O impurity in the Σ5 (001) twist GB of fcc Ir, area per solute atom of 0.74 nm² | r2SCAN (remark: not checked against measurements) | ΔE_seg,FS from substitutional bulk Ir, solute in as-cleaved position, negative if bound: -3.39 eV